Computed values

| Formula | Method | Remark | Result |
|---|---|---|---|
| single Y atom adsorbed on Au(111) | r2SCAN+rVV10 | this method missed its lab check on barriers | Ea for hopping along the fast-diffusion direction 0.072 eV; Ea (exchange mechanism, adatom with surface atom) 0.346 eV |
| single Ge atom adsorbed on Zr(0001) | PBEsol | the same calculation in r2SCAN+rVV10 missed its lab check on barriers | Ea for hopping along the fast-diffusion direction 0.131 eV |
| a single Al adatom on diamond(111), with one H on each top C atom | rev-vdW-DF2 | the same calculation in r2SCAN+rVV10 missed its lab check on barriers; the search for paths was incomplete; a lower point lies beside this saddle | Ea for hopping along the fast-diffusion direction 0.006 eV |
| single B atom adsorbed on Os(0001) | r2SCAN+rVV10 | this method missed its lab check on barriers | Ea for hopping along the fast-diffusion direction 0.631 eV |
| one V adatom on Si(111):Cl (one Cl on each surface Si) | HSE06//r2SCAN+rVV10 | the same calculation in r2SCAN+rVV10 missed its lab check on barriers; the adatom is metastable, as it's lower once it enters or rearranges the surface; it may sink or react before it hops; the program warned about an electronic state; may depend on the cell and k-mesh | Ea for hopping along the fast-diffusion direction 0.168 eV |
| a single F adatom on Mg(0001) | PBEsol | the same calculation in r2SCAN+rVV10 missed its lab check on barriers | Ea for hopping along the fast-diffusion direction 0.224 eV |
| a single Mo adatom on Ag(111) under 3% of biaxial compression | RPBE | not checked against measurements | Ea for hopping along the fast-diffusion direction 0.017 eV |
| Fe/InAs(110) (single adatom, bare surface) | rev-vdW-DF2 | the same calculation in r2SCAN+rVV10 missed its lab check on barriers; the adatom is metastable, as it's lower once it enters or rearranges the surface; it may sink or react before it hops; it lies within the top layers, so is no ordinary adatom; assumes that the spin changes freely along the path; functionals disagree on its spin | Ea for hopping along the fast-diffusion direction 0.360 eV; hopping diffusion barrier along the second easiest direction 1.188 eV |
| a single Mo adatom on monolayer 1T-HfSe2 | HSE06//r2SCAN+rVV10 | the same calculation in r2SCAN+rVV10 missed its lab check on barriers; assumes that the spin changes freely along the path | Ea for hopping along the fast-diffusion direction 1.174 eV |
| a single Mn adatom on Ta(110) under 3% of biaxial compression | RPBE | not checked against measurements | Ea for hopping along the fast-diffusion direction 0.274 eV |
| isolated Ta atom adsorbed on the clean α-Al2O3(0001) surface | PBEsol | the same calculation in r2SCAN+rVV10 missed its lab check on barriers; assumes that the spin changes freely along the path | Ea for hopping along the fast-diffusion direction 1.421 eV |
| single B atom adsorbed on monolayer 1T-SnS2 | PBEsol | the same calculation in r2SCAN+rVV10 missed its lab check on barriers | Ea for hopping along the fast-diffusion direction 1.955 eV |
| one germanium atom adsorbed on the bare (001) face of β-phase Mo2N | r2SCAN+rVV10 | this method missed its lab check on barriers; the slab's magnetism may be an artefact | Ea for hopping along the fast-diffusion direction 1.380 eV |
| isolated Ni adatom on monolayer MoS2 under 3% biaxial tensile strain | PBEsol | the same calculation in r2SCAN+rVV10 missed its lab check on barriers | Ea for hopping along the fast-diffusion direction 0.822 eV |
| a single Zr adatom on TiN(111), with a full layer of NH in the places of the next N | r2SCAN+rVV10 | this method missed its lab check on barriers; the adatom is metastable, as it's lower once it enters or rearranges the surface; it has partly or wholly broken a bond of the surface; an idealized termination | Ea for hopping along the fast-diffusion direction 1.344 eV |
| a single Ti adatom on Pd(100) | RPBE | the same calculation in r2SCAN+rVV10 missed its lab check on barriers; the adatom is metastable, as it's lower once it enters or rearranges the surface; the program warned about an electronic state; the slab's magnetism may be an artefact | Ea for hopping along the fast-diffusion direction 1.298 eV; Ea (exchange mechanism, adatom with surface atom) 0.265 eV |